[r²SCAN ΔSCF] wurtzite AlN (space group P6₃mc), O_{N}–v_{N} center, charge -2, atom: O with 3 Al at 1.80 to 1.90 Å, part of the defect (remark: such values missed their lab check): O 1s BE shift referenced to the oxygen-on-nitrogen defect with charge +1 = -2.84 eV, initial-state contribution to the O 1s core-level shift relative to substitutional O on the N site in charge state +1 = -2.73 eV, final-state contribution to the O 1s core-level shift relative to O on the N site in charge state +1 = -0.11 eV
[r²SCAN ΔSCF] amorphous SiO2 between W(110) electrodes with 1.8 more O per nm², O atom (bonded to 2 Si at 1.64 to 1.72 Å and 1 W at 2.46 Å; 2.5 Å into the amorphous SiO2 from the electrode's outer plane) in a stack (remark: atoms' shifts narrowly missed their lab check; one small model of the interface; the stack has a lower, rebuilt form; the shift's zero is unsure by a few tenths of an eV): O 1s BE shift (reference: mean peak position in amorphous SiO₂, 3–5.5 Å from the metal) = -0.68 eV
[PBEsol ΔSCF on r²SCAN+rVV10 geometries] dimerized Si(100) (2×1) with a monolayer of Cl, one on each dimer atom, O atom (bonded to Ru, and to Si of the surface; one of 2 alike) of intact adsorbed RuO4, coverage 0.85 per nm² (remark: not checked against measurements; at best metastable, as a reacted form is lower; a bond of the surface opens; less sure, as electrons probably drifted into a level that the hole pulls down): O 1s core-level shift with respect to Ru-bound O in gaseous RuO₄ = -2.91 eV
[r²SCAN ΔSCF] amorphous oxide of In and Zn in the atomic ratio 1:1, O atom (of a hydroxyl; neighbours Zn at 2.02 Å (which has 4 O), In at 2.21 Å (6 O), Zn at 2.27 Å (5 O); H at 0.990 Å; 0.99 Å from the defect) at interstitial H (charge +1; as a hydroxyl; nearest metals Zn at 2.4 Å, In at 2.5 Å, Zn at 2.6 Å, In at 2.6 Å and In at 2.7 Å) (remark: a learned potential made the glass; without the cell's charged background, about 0.2 eV higher per unit of positive charge): E_B(O 1s) − ⟨E_B(O 1s, defect-free film)⟩ = 1.19 eV
[PBEsol ΔSCF on r²SCAN geometries] amorphous HfO₂ MIM capacitor with Ru(0001) electrodes, O atom (bonded to 4 Hf at 2.18 to 2.33 Å; 2.2 Å from the defect's centre; 4.6 Å into the amorphous HfO2 from the electrode's outer plane) at an O vacancy (3.3 Å into the amorphous HfO2 from the electrode's outer plane) in a stack (remark: atoms' shifts narrowly missed their lab check; one small model of the interface; the stack has a lower, rebuilt form): change in the same atom's O 1s binding energy on introducing the defect = 0.28 eV, initial-state O 1s binding energy shift relative to the same atom in the defect-free structure = 0.49 eV, O 1s ΔBE, final-state part (with defect minus without, same atom) = -0.21 eV
[RPBE ΔSCF on r²SCAN+rVV10 geometries] adsorbate-free (111) surface of CoSi₂ with Si/Co/Si as its top three atomic layers, O atom (bonded to C, and to Si and Co of the surface) of intact adsorbed HCHO, coverage 0.91 per nm² (remark: not checked against measurements): O 1s binding energy shift relative to O bonded to C in gas-phase HCHO (work function of the adsorbate-free surface added) = -2.93 eV
[HSE06 ΔSCF] HfO₂/SiO₂ (IL)/Si(110), O atom (bonded to 3 Hf at 2.08 to 2.39 Å; 5.2 Å into the amorphous HfO2 from the SiO2/HfO2 interface nearest the channel's upper face) in a stack (remark: atoms' shifts narrowly missed their lab check; one small model of the interface; includes this model's interface dipole): O 1s core-level shift relative to the mean binding energy inside the amorphous SiO₂ on the channel's top face = -1.70 eV
[HSE06 ΔSCF on r²SCAN+rVV10 geometries] pristine surface of amorphous InGaZnO₄, O atom (bonded to C, and to Zn of the surface) of intact adsorbed acetic acid, coverage 0.86 per nm² (remark: not checked against measurements; one small patch, and a learned potential made the glass; at best metastable, as a reacted form is lower): O 1s core-level shift with respect to C-bound O in gaseous AcOH = -0.18 eV
[r²SCAN ΔSCF on HSE06 geometries] SiO2 on Si(001) under 1.5% biaxial tension, O atom (bonded to 2 Si at 1.63 to 1.64 Å with an angle of 133°; 2.5 Å from the defect's centre; 2.8 Å into the amorphous SiO2 from the interface) at an O vacancy (charge 0; 2.6 Å into the amorphous SiO2 from the interface) in a stack (remark: atoms' shifts narrowly missed their lab check; one small model of the interface): O 1s chemical shift from the average binding energy in the bulk-like region of the amorphous SiO₂ in the absence of the defect = -0.51 eV
[LAK ΔSCF on r²SCAN geometries] amorphous indium gallium zinc oxide with an atomic ratio of In:Ga:Zn = 3:1:2, O atom (neighbours Ga at 1.90 Å (which has 4 O), Zn at 1.96 Å (3 O), Zn at 2.08 Å (4 O), In at 2.26 Å (5 O); 2.98 Å from the defect) at an O vacancy (charge +2; the missing O was bonded to 1 In and 2 Zn; nearest metals Zn at 2.2 Å, In at 2.6 Å, Zn at 2.9 Å, Zn at 3.2 Å and In at 3.2 Å) (remark: not checked against measurements; a learned potential made the glass; without the cell's charged background, about 0.2 eV higher per unit of positive charge): E_B(O 1s) − ⟨E_B(O 1s, defect-free film)⟩ = 1.23 eV
[LAK ΔSCF on r²SCAN geometries] amorphous indium gallium zinc oxide with an atomic ratio of In:Ga:Zn = 1:1:4, O atom (neighbours Ga at 1.92 Å (which has 4 O), Ga at 1.98 Å (4 O), Zn at 2.06 Å (4 O), Zn at 2.09 Å (4 O); 1.46 Å from the defect) at an O vacancy (charge +2; the missing O was bonded to 1 In, 1 Ga and 2 Zn; nearest metals Zn at 1.7 Å, Zn at 2.1 Å, Ga at 2.3 Å, In at 2.7 Å and Zn at 3.1 Å) (remark: not checked against measurements; a learned potential made the glass; without the cell's charged background, about 0.2 eV higher per unit of positive charge): E_B(O 1s) − ⟨E_B(O 1s, defect-free film)⟩ = 1.31 eV
[r²SCAN ΔSCF] amorphous indium gallium zinc oxide with an atomic ratio of In:Ga:Zn = 2:1:1, O atom (neighbours Zn at 1.89 Å (which has 3 O), Zn at 2.00 Å (4 O), In at 2.11 Å (5 O), In at 2.26 Å (6 O); 2.7 Å from the defect) at an O vacancy holding one H (charge +1; as H on metal; the missing O was bonded to 2 In and 2 Zn; nearest metals Zn at 2.0 Å, In at 2.2 Å, In at 2.2 Å, Zn at 2.5 Å and Zn at 3.5 Å) (remark: not checked against measurements; a learned potential made the glass; without the cell's charged background, about 0.2 eV higher per unit of positive charge): E_B(O 1s) − ⟨E_B(O 1s, defect-free film)⟩ = 0.77 eV